{"compound": "monoclinic TiPO4F", "space_group": "C2/c, monoclinic", "system": "temperature: 300 K", "method": "DFT (r2SCAN)", "lattice contribution to the thermal conductivity parallel to a [W/(m·K)]": 10, "κ_L,b [W/(m·K)]": 3.6, "phonon thermal conductivity parallel to c [W/(m·K)]": 8.6}
{"compound": "rhombohedral GaNiF6", "space_group": "R-3, rhombohedral", "system": "temperature: 300 K", "method": "r2SCAN+U", "phononic part of the thermal conductivity [W/(m·K)]": 11, "κ_L (isotopically pure) [W/(m·K)]": 11, "lattice contribution to the thermal conductivity with 100 nm grains [W/(m·K)]": 8.1, "lattice thermal diffusivity (D_lat) [mm²/s]": 3.7, "C_V [MJ/(m³ K)]": 2.98, "heat-capacity-weighted phonon–phonon linewidth in per cent of frequency": 2.1}